Relaxed structures from a DFT study of CH3 adsorbed on Al/Sc-terminated Al3Sc(111) precovered with 2.5 (MeCp) per nm²

They can include metastable forms and reference structures, such as a clean host or a free molecule. Learned potentials proposed many of the starting structures, and made any amorphous part.

A slab (Al84C31H38Sc28), relaxed in rev-vdW-DF2 with the first 56 atoms held:
181
Lattice="15.3199 0 0 -7.66 13.2674 0 0 0 25" pbc="T T F"
Sc 0 0 6
Al 7.66 0 6
Al 2.736 0.948 6
Al 10.396 0.948 6
Sc 5.471 1.895 6
Al 13.131 1.895 6
Al 0.547 2.843 6
Al 8.207 2.843 6
Al 3.283 3.791 6
Sc 10.943 3.791 6
Al -1.641 4.738 6
Al 6.019 4.738 6
Sc 1.094 5.686 6
Al 8.754 5.686 6
Al -3.83 6.634 6
Al 3.83 6.634 6
Al -1.094 7.581 6
Sc 6.566 7.581 6
Al 1.641 8.529 6
Al 9.301 8.529 6
Sc -3.283 9.477 6
Al 4.377 9.477 6
Al -0.547 10.424 6
Al 7.113 10.424 6
Al -5.471 11.372 6
Sc 2.189 11.372 6
Al -2.736 12.32 6
Al 4.924 12.32 6
Al 6.019 0.316 8.364
Al 13.678 0.316 8.364
Al 1.094 1.264 8.364
Sc 8.754 1.264 8.364
Al 3.83 2.211 8.364
Al 11.49 2.211 8.364
Sc -1.094 3.159 8.364
Al 6.566 3.159 8.364
Al 1.641 4.107 8.364
Al 9.301 4.107 8.364
Sc 4.377 5.054 8.364
Al 12.037 5.054 8.364
Al -0.547 6.002 8.364
Al 7.113 6.002 8.364
Al 2.189 6.95 8.364
Sc 9.848 6.95 8.364
Al -2.736 7.897 8.364
Al 4.924 7.897 8.364
Sc 0 8.845 8.364
Al 7.66 8.845 8.364
Al -4.924 9.793 8.364
Al 2.736 9.793 8.364
Al -2.189 10.74 8.364
Sc 5.471 10.74 8.364
Al 0.547 11.688 8.364
Al 8.207 11.688 8.364
Sc -4.377 12.636 8.364
Al 3.283 12.636 8.364
Sc 12.057 0.641 10.678
Sc 2.216 2.499 10.738
Sc -2.187 6.304 10.684
Al 8.249 7.293 10.739
Sc 3.264 8.224 10.73
Al 5.988 9.204 10.74
Al 1.068 10.09 10.746
Sc 8.734 10.112 10.703
Sc -1.052 12.02 10.724
Al 4.424 0.615 10.834
Al -0.528 1.577 10.829
Al 7.084 1.609 10.776
Al 9.877 2.562 10.795
Al 4.935 3.482 10.837
Al 12.578 3.49 10.781
Al 0.04 4.45 10.799
Sc 7.683 4.444 10.752
Al 2.723 5.39 10.812
Al 10.417 5.403 10.84
Al 5.433 6.292 10.763
Al -4.365 8.267 10.798
Al -1.673 9.164 10.769
Al -3.814 11.038 10.807
Al 3.844 11.062 10.763
Al 6.571 12.019 10.821
Al -6.029 12.914 10.813
Al 1.631 13.018 10.797
Al 0.524 7.278 10.865
Al 2.756 0.796 13.032
Al -1.598 4.693 13.018
Sc 6.557 7.622 13.02
Al 10.443 0.985 13.058
Al 13.146 1.976 13.057
Al 8.212 2.734 13.075
Al 0.524 2.898 13.08
Al 3.295 3.905 13.098
Al 8.741 5.855 13.102
Al -3.822 6.865 13.088
Al -1.242 7.7 13.119
Al 1.559 8.65 13.131
Al -0.684 10.312 13.088
Al 7.028 10.392 13.088
Sc 2.122 11.413 13.087
Al -2.745 12.169 13.115
Al 4.84 12.268 13.14
Al 7.69 0.015 13.232
Al 6.015 4.825 13.159
Al 3.891 6.636 13.163
Al 4.354 9.509 13.248
Al -5.354 11.285 13.163
Al 9.316 8.575 13.292
Sc 10.92 3.869 13.509
Sc 5.42 1.923 13.606
Sc 7.626 13.239 13.589
Sc 1.081 5.78 13.677
Sc -3.326 9.494 14.514
C 0.766 12.399 15.022
H 1.732 11.869 15.214
C 9.956 4.993 15.513
H 9.226 5.8 15.532
H -0.011 11.767 15.481
H 8.526 0.043 15.635
H 3.44 0.394 15.642
C 11.37 5.152 15.595
H -3.422 6.102 15.602
H 11.015 0.756 15.678
C 4.265 1.098 15.665
C 9.669 3.617 15.722
C 5.637 0.758 15.784
C 0.686 0.904 15.787
C 14.592 1.036 15.765
H 1.41 1.712 15.84
H 14.039 1.969 15.786
C 4.162 2.513 15.761
H 3.229 3.068 15.808
H 8.673 3.205 15.827
H -1.32 5.602 15.771
C -0.247 5.764 15.793
C 0.398 7.032 15.799
H -0.096 8 15.788
H -1.601 13.031 15.827
C 6.373 12.999 15.821
C 11.931 3.875 15.863
C 0.752 4.767 15.949
H 5.188 5.21 15.926
H 2.561 8.855 15.923
H 8.04 9.964 15.868
C 7.431 12.051 15.911
C -6.673 12.785 15.864
H 5.316 12.757 15.915
C 6.364 1.959 15.979
C 10.884 2.921 15.965
C 5.463 3.053 15.987
C 2.005 5.426 16.043
C 1.794 6.829 15.98
H 6.289 10.221 16.042
H -5.682 12.357 15.974
H 0.575 3.7 16.056
H 12.979 3.681 16.076
H 3.817 7.606 16.06
H 7.421 2 16.217
H 6.841 4.692 16.302
H 2.965 4.966 16.253
C 7.277 10.617 16.32
C 5.779 4.443 16.45
C 2.794 7.875 16.367
C 11.006 1.518 16.478
H 9.269 7.805 16.503
H -0.969 9.846 16.547
C -2.048 9.72 16.605
C -3.01 10.761 16.608
H -2.814 11.825 16.578
C -2.745 8.487 16.749
C -4.289 10.169 16.74
H -5.234 10.69 16.846
H -2.282 7.508 16.852
C -4.135 8.765 16.857
H 10.161 1.279 17.142
H 11.932 1.398 17.059
C 10.077 7.836 17.252
H 10.438 6.814 17.413
H 7.375 10.534 17.418
H 5.564 4.534 17.53
H 2.795 7.996 17.464
H 9.627 8.183 18.197

A slab (Al84C31H38Sc28), relaxed in rev-vdW-DF2 with the first 56 atoms held:
181
Lattice="15.3199 0 0 -7.66 13.2674 0 0 0 25" pbc="T T F"
Sc 0 0 6
Al 7.66 0 6
Al 2.736 0.948 6
Al 10.396 0.948 6
Sc 5.471 1.895 6
Al 13.131 1.895 6
Al 0.547 2.843 6
Al 8.207 2.843 6
Al 3.283 3.791 6
Sc 10.943 3.791 6
Al -1.641 4.738 6
Al 6.019 4.738 6
Sc 1.094 5.686 6
Al 8.754 5.686 6
Al -3.83 6.634 6
Al 3.83 6.634 6
Al -1.094 7.581 6
Sc 6.566 7.581 6
Al 1.641 8.529 6
Al 9.301 8.529 6
Sc -3.283 9.477 6
Al 4.377 9.477 6
Al -0.547 10.424 6
Al 7.113 10.424 6
Al -5.471 11.372 6
Sc 2.189 11.372 6
Al -2.736 12.32 6
Al 4.924 12.32 6
Al 6.019 0.316 8.364
Al 13.678 0.316 8.364
Al 1.094 1.264 8.364
Sc 8.754 1.264 8.364
Al 3.83 2.211 8.364
Al 11.49 2.211 8.364
Sc -1.094 3.159 8.364
Al 6.566 3.159 8.364
Al 1.641 4.107 8.364
Al 9.301 4.107 8.364
Sc 4.377 5.054 8.364
Al 12.037 5.054 8.364
Al -0.547 6.002 8.364
Al 7.113 6.002 8.364
Al 2.189 6.95 8.364
Sc 9.848 6.95 8.364
Al -2.736 7.897 8.364
Al 4.924 7.897 8.364
Sc 0 8.845 8.364
Al 7.66 8.845 8.364
Al -4.924 9.793 8.364
Al 2.736 9.793 8.364
Al -2.189 10.74 8.364
Sc 5.471 10.74 8.364
Al 0.547 11.688 8.364
Al 8.207 11.688 8.364
Sc -4.377 12.636 8.364
Al 3.283 12.636 8.364
Sc 12.047 0.629 10.723
Sc 2.214 2.503 10.743
Sc -2.177 6.312 10.68
Al 8.236 7.298 10.728
Sc 3.253 8.237 10.687
Sc 8.733 10.105 10.684
Al 3.863 11.05 10.749
Sc -1.073 12.021 10.69
Al 4.399 0.595 10.836
Al -0.534 1.571 10.836
Al 7.107 1.599 10.814
Al 9.852 2.541 10.847
Al 4.936 3.436 10.792
Al 12.577 3.484 10.805
Al 0.033 4.442 10.803
Sc 7.665 4.464 10.78
Al 2.698 5.392 10.803
Al 10.441 5.369 10.802
Al 5.421 6.276 10.807
Al -4.371 8.253 10.782
Al -1.673 9.183 10.848
Al 5.993 9.167 10.754
Al 1.038 10.081 10.769
Al -3.835 11.016 10.759
Al 6.57 12.005 10.826
Al -6.048 12.91 10.797
Al 1.641 13 10.753
Al 0.521 7.272 10.867
Al 2.718 0.784 13.031
Al -1.575 4.712 13.043
Al 8.886 5.854 12.989
Al 3.806 6.663 13.05
Sc 2.187 11.371 13.035
Al -2.777 12.072 13.047
Al 13.143 1.984 13.082
Al 8.193 2.78 13.123
Al 0.53 2.888 13.089
Al 3.357 3.889 13.076
Al -3.787 6.865 13.053
Sc 6.572 7.525 13.089
Al 1.582 8.62 13.145
Al 7.054 10.34 13.093
Al -5.382 11.278 13.136
Al 4.868 12.228 13.146
Al 0.095 13.256 13.094
Al 10.382 0.923 13.197
Al -1.18 7.704 13.174
Al 4.378 9.467 13.225
Al 6.028 4.735 13.291
Al 9.318 8.555 13.253
Al -0.577 10.429 13.271
Sc 5.448 1.804 13.548
Sc 10.935 3.856 13.596
Sc 7.618 13.213 13.601
Sc 1.11 5.759 13.739
Sc -3.316 9.473 14.448
C 6.352 5.815 15.072
H 6.498 6.912 15.231
H 3.246 0.4 15.508
C 4.198 0.92 15.531
H -3.207 6.119 15.535
C 5.472 0.279 15.579
C 10.107 5.116 15.6
C 11.528 5.205 15.605
H 7.211 5.344 15.578
H 9.417 5.957 15.55
H -2.006 12.475 15.55
H 8.618 1.362 15.71
H 5.449 5.583 15.663
C 0.713 0.792 15.825
C 14.643 1.061 15.756
H -1.134 2.045 15.764
C 4.407 2.301 15.781
C 6.297 13.084 15.789
C 6.456 1.246 15.901
H 1.501 1.536 15.903
H 3.626 3.046 15.895
C 9.756 3.769 15.885
C 12.033 3.915 15.908
C -0.062 5.671 15.931
C 0.55 6.953 15.922
H 3.942 7.665 15.918
H 0.037 7.912 15.945
H 7.606 9.887 15.907
C 7.256 12.04 15.924
C -6.781 12.649 15.915
H 5.22 12.944 15.854
H 10.789 0.839 16.008
C 5.801 2.506 15.977
H 8.743 3.413 16.047
C 0.97 4.697 15.998
C 2.211 5.388 16.027
H -1.129 5.479 15.965
C 1.959 6.786 16.01
H 2.616 8.846 15.982
H 5.902 10.364 16.038
C 10.95 3.023 16.104
H 0.83 3.623 16.091
H 13.078 3.671 16.082
H -5.839 12.128 16.065
H 3.196 4.948 16.155
H -0.273 10.351 16.215
C 7.844 0.915 16.346
H 6.265 3.442 16.274
C 2.945 7.86 16.346
C 6.926 10.637 16.338
H 0.35 13.096 16.325
H 10.6 7.504 16.484
C -4.121 8.406 16.531
C -4.622 9.727 16.541
H -5.67 10.004 16.491
C 11.081 1.651 16.696
H -2.033 7.626 16.748
C -2.708 8.474 16.657
C -3.521 10.61 16.679
C -2.327 9.84 16.768
H -3.58 11.69 16.785
H 12.119 1.473 17.005
C -0.952 10.355 17.086
H 8.005 1.268 17.378
H 3.061 7.929 17.442
H 6.989 10.554 17.437
H -1.001 11.386 17.461
H 10.449 1.56 17.593
H -0.483 9.739 17.868

A slab (Al84C31H38Sc28), relaxed in rev-vdW-DF2 with the first 56 atoms held:
181
Lattice="15.3199 0 0 -7.66 13.2674 0 0 0 25" pbc="T T F"
Sc 0 0 6
Al 7.66 0 6
Al 2.736 0.948 6
Al 10.396 0.948 6
Sc 5.471 1.895 6
Al 13.131 1.895 6
Al 0.547 2.843 6
Al 8.207 2.843 6
Al 3.283 3.791 6
Sc 10.943 3.791 6
Al -1.641 4.738 6
Al 6.019 4.738 6
Sc 1.094 5.686 6
Al 8.754 5.686 6
Al -3.83 6.634 6
Al 3.83 6.634 6
Al -1.094 7.581 6
Sc 6.566 7.581 6
Al 1.641 8.529 6
Al 9.301 8.529 6
Sc -3.283 9.477 6
Al 4.377 9.477 6
Al -0.547 10.424 6
Al 7.113 10.424 6
Al -5.471 11.372 6
Sc 2.189 11.372 6
Al -2.736 12.32 6
Al 4.924 12.32 6
Al 6.019 0.316 8.364
Al 13.678 0.316 8.364
Al 1.094 1.264 8.364
Sc 8.754 1.264 8.364
Al 3.83 2.211 8.364
Al 11.49 2.211 8.364
Sc -1.094 3.159 8.364
Al 6.566 3.159 8.364
Al 1.641 4.107 8.364
Al 9.301 4.107 8.364
Sc 4.377 5.054 8.364
Al 12.037 5.054 8.364
Al -0.547 6.002 8.364
Al 7.113 6.002 8.364
Al 2.189 6.95 8.364
Sc 9.848 6.95 8.364
Al -2.736 7.897 8.364
Al 4.924 7.897 8.364
Sc 0 8.845 8.364
Al 7.66 8.845 8.364
Al -4.924 9.793 8.364
Al 2.736 9.793 8.364
Al -2.189 10.74 8.364
Sc 5.471 10.74 8.364
Al 0.547 11.688 8.364
Al 8.207 11.688 8.364
Sc -4.377 12.636 8.364
Al 3.283 12.636 8.364
Sc 12.037 0.626 10.725
Sc 2.213 2.51 10.747
Sc -2.173 6.312 10.685
Al 8.233 7.301 10.723
Sc 3.256 8.243 10.681
Sc 8.739 10.106 10.689
Al 3.849 11.045 10.734
Sc -1.079 12.014 10.685
Al 4.392 0.592 10.846
Al -0.54 1.566 10.819
Al 7.09 1.592 10.805
Al 9.839 2.535 10.846
Al 4.939 3.436 10.788
Al 12.563 3.487 10.781
Al 0.024 4.445 10.809
Sc 7.67 4.463 10.792
Al 2.688 5.415 10.771
Al 10.444 5.37 10.802
Al 5.423 6.283 10.81
Al 0.52 7.276 10.846
Al -4.369 8.247 10.817
Al -1.675 9.182 10.842
Al 5.994 9.172 10.761
Al 1.037 10.083 10.755
Al -3.835 11.028 10.805
Al 6.569 12.002 10.819
Al -6.054 12.908 10.789
Al 1.623 13.004 10.758
Al 2.677 0.774 13.031
Al 13.121 1.995 13.05
Al 3.334 3.951 13.009
Al 8.902 5.872 12.986
Sc 2.168 11.364 13.02
Al 8.141 2.744 13.12
Al 0.513 2.869 13.059
Al -1.623 4.692 13.05
Al 3.8 6.69 13.061
Al -3.766 6.848 13.106
Sc 6.577 7.537 13.092
Al 1.58 8.614 13.11
Al 7.065 10.343 13.093
Al -2.77 12.126 13.107
Al 4.844 12.198 13.107
Al 0.039 13.261 13.138
Al 10.359 0.897 13.17
Al -1.17 7.71 13.173
Al -5.389 11.286 13.195
Al 6.032 4.768 13.259
Al 9.343 8.565 13.261
Al 4.371 9.461 13.261
Al -0.583 10.431 13.268
Sc 5.36 1.868 13.565
Sc 10.888 3.811 13.572
Sc 7.567 13.235 13.567
Sc 1.085 5.753 13.685
Sc -3.266 9.475 14.496
C 6.366 5.82 15.057
H 6.539 6.912 15.226
H 2.67 1.699 15.434
C 3.753 1.756 15.507
H 9.264 5.827 15.52
C 14.082 0.906 15.599
H 13.316 1.673 15.563
C 9.928 4.965 15.558
H 7.211 5.326 15.561
C 4.632 0.65 15.684
C 4.511 2.944 15.686
C 9.543 3.607 15.747
H 4.116 3.951 15.748
C 11.343 5.031 15.69
H 5.467 5.61 15.658
H -3.377 5.934 15.671
H 5.212 12.288 15.734
C 6.188 12.772 15.677
H -3.343 12.879 15.685
C 0.153 1.126 15.777
H 8.524 3.238 15.826
H 10.287 0.696 15.91
H 0.624 2.099 15.879
H -0.687 4.358 15.913
C 1.526 4.68 15.905
C 0.155 5.043 15.888
C 0.079 6.46 15.912
H 1.174 9.149 15.887
H 8.467 10.22 15.855
C 7.431 12.12 15.913
H -0.435 12.661 15.933
C 5.93 1.142 15.979
C 5.85 2.562 15.957
C 10.704 2.837 16.042
H 1.925 3.675 15.984
C 11.809 3.724 15.982
C 2.288 5.878 15.955
H -0.832 7.046 15.968
C 1.403 6.985 15.986
C -6.887 13.128 15.953
H 3.367 5.957 16.069
H 2.846 8.588 16.085
H 6.71 10.096 16.089
H 6.644 3.245 16.242
H 12.833 3.467 16.241
H -5.837 12.961 16.182
H 8.041 0.914 16.325
H 9.15 8.113 16.264
C 7.599 10.695 16.335
C 1.801 8.379 16.364
C 7.108 0.353 16.461
C 10.711 1.445 16.601
H -0.877 9.262 16.565
C -1.956 9.376 16.608
C -2.657 10.602 16.603
H -2.195 11.58 16.572
C -2.913 8.337 16.732
C -4.046 10.319 16.707
C -4.21 8.908 16.808
H -4.845 11.053 16.775
H 11.725 1.122 16.864
H -2.695 7.281 16.864
C 9.849 8.155 17.117
H 10.083 7.121 17.405
H 7.751 10.642 17.428
H 7.003 0.132 17.538
H 10.109 1.415 17.524
H 1.713 8.504 17.458
H 9.313 8.625 17.956

A slab (Al84C31H38Sc28), relaxed in rev-vdW-DF2 with the first 56 atoms held:
181
Lattice="15.3199 0 0 -7.66 13.2674 0 0 0 25" pbc="T T F"
Sc 0 0 6
Al 7.66 0 6
Al 2.736 0.948 6
Al 10.396 0.948 6
Sc 5.471 1.895 6
Al 13.131 1.895 6
Al 0.547 2.843 6
Al 8.207 2.843 6
Al 3.283 3.791 6
Sc 10.943 3.791 6
Al -1.641 4.738 6
Al 6.019 4.738 6
Sc 1.094 5.686 6
Al 8.754 5.686 6
Al -3.83 6.634 6
Al 3.83 6.634 6
Al -1.094 7.581 6
Sc 6.566 7.581 6
Al 1.641 8.529 6
Al 9.301 8.529 6
Sc -3.283 9.477 6
Al 4.377 9.477 6
Al -0.547 10.424 6
Al 7.113 10.424 6
Al -5.471 11.372 6
Sc 2.189 11.372 6
Al -2.736 12.32 6
Al 4.924 12.32 6
Al 6.019 0.316 8.364
Al 13.678 0.316 8.364
Al 1.094 1.264 8.364
Sc 8.754 1.264 8.364
Al 3.83 2.211 8.364
Al 11.49 2.211 8.364
Sc -1.094 3.159 8.364
Al 6.566 3.159 8.364
Al 1.641 4.107 8.364
Al 9.301 4.107 8.364
Sc 4.377 5.054 8.364
Al 12.037 5.054 8.364
Al -0.547 6.002 8.364
Al 7.113 6.002 8.364
Al 2.189 6.95 8.364
Sc 9.848 6.95 8.364
Al -2.736 7.897 8.364
Al 4.924 7.897 8.364
Sc 0 8.845 8.364
Al 7.66 8.845 8.364
Al -4.924 9.793 8.364
Al 2.736 9.793 8.364
Al -2.189 10.74 8.364
Sc 5.471 10.74 8.364
Al 0.547 11.688 8.364
Al 8.207 11.688 8.364
Sc -4.377 12.636 8.364
Al 3.283 12.636 8.364
Sc 12.038 0.626 10.725
Sc 2.213 2.51 10.747
Sc -2.173 6.314 10.685
Al 8.232 7.302 10.722
Sc 3.256 8.243 10.681
Sc 8.738 10.107 10.689
Al 3.85 11.046 10.736
Sc -1.079 12.014 10.685
Al 4.393 0.593 10.846
Al -0.54 1.567 10.819
Al 7.09 1.592 10.804
Al 9.839 2.536 10.844
Al 4.939 3.437 10.788
Al 12.563 3.489 10.781
Al 0.024 4.447 10.807
Sc 7.67 4.464 10.793
Al 2.688 5.415 10.772
Al 10.444 5.372 10.801
Al 5.423 6.284 10.809
Al 0.52 7.277 10.847
Al -4.369 8.249 10.813
Al -1.675 9.182 10.846
Al 5.994 9.173 10.762
Al 1.037 10.084 10.756
Al -3.835 11.029 10.805
Al 6.57 12.003 10.819
Al -6.053 12.909 10.79
Al 1.624 13.004 10.757
Al 2.68 0.776 13.032
Al 13.119 1.999 13.05
Al 3.336 3.95 13.011
Al 8.9 5.874 12.985
Sc 2.169 11.365 13.02
Al 8.143 2.744 13.117
Al 0.513 2.874 13.056
Al -1.621 4.696 13.051
Al 3.8 6.691 13.06
Al -3.766 6.854 13.101
Sc 6.577 7.538 13.092
Al 1.58 8.614 13.111
Al 7.066 10.347 13.096
Al -2.771 12.124 13.107
Al 4.846 12.201 13.109
Al 0.041 13.261 13.134
Al 10.36 0.898 13.169
Al -1.17 7.709 13.178
Al -5.391 11.287 13.196
Al 6.031 4.769 13.26
Al 9.343 8.566 13.259
Al 4.372 9.462 13.262
Al -0.584 10.431 13.272
Sc 5.366 1.868 13.568
Sc 10.889 3.816 13.565
Sc 7.568 13.242 13.567
Sc 1.087 5.755 13.689
Sc -3.268 9.476 14.503
C 6.361 5.823 15.058
H 6.552 6.912 15.225
H 2.694 1.697 15.452
C 3.777 1.752 15.521
C 9.906 4.966 15.542
H 9.228 5.815 15.507
C 14.102 0.943 15.598
H 13.349 1.723 15.565
H 7.196 5.317 15.567
C 4.654 0.643 15.685
C 4.539 2.937 15.701
C 9.545 3.601 15.74
C 11.32 5.057 15.674
H 5.456 5.626 15.654
H -3.417 5.972 15.652
H 5.202 12.345 15.741
C 6.185 12.813 15.681
H -3.323 12.873 15.682
C 0.177 1.141 15.77
H 8.534 3.214 15.822
H 4.149 3.946 15.768
H 10.384 0.698 15.904
H 0.663 2.107 15.869
H -0.648 4.321 15.921
C 1.558 4.686 15.905
C 0.18 5.023 15.895
C 0.077 6.438 15.922
H 1.131 9.148 15.883
H 8.432 10.23 15.868
C 7.419 12.142 15.915
H -0.439 12.628 15.935
C -6.883 13.134 15.949
C 5.956 1.13 15.974
C 5.879 2.551 15.96
C 10.72 2.855 16.041
H 1.974 3.688 15.98
C 11.809 3.761 15.974
C 2.297 5.897 15.954
H -0.845 7.006 15.983
C 1.391 6.988 15.991
H 3.375 5.996 16.063
H 2.809 8.612 16.097
H 6.671 10.127 16.087
H 6.676 3.23 16.244
H 12.837 3.526 16.236
H 9.13 8.117 16.245
H -5.835 12.952 16.176
H 8.073 0.874 16.275
C 7.566 10.716 16.34
C 7.133 0.333 16.445
C 1.765 8.389 16.367
C 10.75 1.467 16.608
H -0.897 9.249 16.59
C -1.975 9.367 16.625
C -2.673 10.595 16.618
H -2.208 11.572 16.596
C -2.936 8.33 16.74
C -4.064 10.315 16.711
C -4.232 8.905 16.808
H -4.862 11.051 16.775
H 11.764 1.181 16.915
H -2.72 7.274 16.871
C 9.821 8.155 17.105
H 10.049 7.12 17.394
H 7.707 10.661 17.434
H 7.05 0.136 17.529
H 10.11 1.418 17.503
H 1.666 8.516 17.46
H 9.279 8.627 17.938
